{"formula": "antifluorite dimagnesium stannide", "sg": "Fm-3m", "case": "neutral Vac_{Mg}, 24-atom cell", "xc": "WC", "remark": "doubtful", "electronic DOS in a window of about ±0.4 eV centered on the Fermi energy [states/eV per atom]": 0.248}
{"formula": "pyrite-type silicon diphosphide", "case": "C_{P}, 1 in 16", "xc": "LDA", "electronic DOS in a window of about ±0.4 eV centered on the Fermi energy [states/eV per atom]": 0.176}
{"formula": "ZrTiSi2", "sg": "Pmc21", "case": "neutral Ti-on-Zr antisite, 32-atom cell", "xc": "r²SCAN", "electronic DOS in a window of about ±0.4 eV centered on the Fermi energy [states/eV per atom]": 0.358}
{"formula": "Al₂Ga₂N₃As", "sg": "Cm", "case": "neutral Nᵢ, 32-atom cell", "xc": "GGA-PBE", "electronic DOS in a window of about ±0.4 eV centered on the Fermi energy [states/eV per atom]": 0.108}
{"formula": "WTaS₂Se₂", "sg": "P3m1", "xc": "PBE+D3(BJ)", "remark": "doubtful", "electronic DOS in a window of about ±0.4 eV centered on the Fermi energy [states/eV per atom]": 0.346}
{"formula": "Ti6InAlC2", "sg": "P4/mmm", "xc": "LDA", "remark": "doubtful: the average over energy may be far from the value at the Fermi level itself, and can even change the other way", "electronic DOS in a window of about ±0.4 eV centered on the Fermi energy [states/eV per atom]": 0.674}
{"formula": "titanium molybdenum niobium sulfide TiMo₂NbS₈", "sg": "P3m1", "xc": "vdW-DF-cx", "electronic DOS in a window of about ±0.4 eV centered on the Fermi energy [states/eV per atom]": 0.305}
{"formula": "WNbS₂Se₂", "sg": "P-6m2", "case": "neutral Vac_{W}, 24-atom cell", "xc": "revPBE", "electronic DOS in a window of about ±0.4 eV centered on the Fermi energy [states/eV per atom]": 0.723}
{"formula": "V2TaMoC4", "sg": "C2/m", "case": "neutral C vacancy (next to 1 Mo, 2 Ta and 3 V), 32-atom cell", "xc": "GGA-PBEsol", "electronic DOS in a window of about ±0.4 eV centered on the Fermi energy [states/eV per atom]": 0.496}
{"formula": "Ge₃Si₃C₂", "sg": "P3m1", "case": "Sb_{Ge} (next to 1 Ge and 3 Si), 1 in 12", "xc": "r²SCAN", "electronic DOS in a window of about ±0.4 eV centered on the Fermi energy [states/eV per atom]": 0.158}
{"formula": "hafnium zirconium nitride HfZr₂N₃", "sg": "P-3m1", "case": "O_{N} (next to 6 Zr), 16.7% O", "xc": "vdW-DF-cx", "electronic DOS in a window of about ±0.4 eV centered on the Fermi energy [states/eV per atom]": 0.338}
{"formula": "MoW₂Ge₂Si₄", "sg": "Cm", "xc": "revPBE", "electronic DOS in a window of about ±0.4 eV centered on the Fermi energy [states/eV per atom]": 0.176}
{"formula": "L12 Cu₃Pd", "case": "Pt_{Pd}, 1 in 8", "xc": "GGA-PBEsol", "electronic DOS in a window of about ±0.4 eV centered on the Fermi energy [states/eV per atom]": 0.388}
{"formula": "elemental iron", "sg": "I4/mmm", "xc": "GGA-PBE", "electronic DOS in a window of about ±0.4 eV centered on the Fermi energy [states/eV per atom]": 1.269, "largest single-site spin moment (m_max) [μB]": 1.580, "expt.": "Fe (fcc, Fm-3m): ordered moment 0.7 μB (for Fe, metastable fcc phase)"}
{"formula": "SiAl₂", "sg": "P-3m1", "case": "neutral Vac_{Si}, 27-atom cell", "xc": "LAK", "electronic DOS in a window of about ±0.4 eV centered on the Fermi energy [states/eV per atom]": 0.373}
{"formula": "titanium vanadium germanide TiVGe₄", "sg": "F222", "xc": "vdW-DF-cx", "electronic DOS in a window of about ±0.4 eV centered on the Fermi energy [states/eV per atom]": 0.470}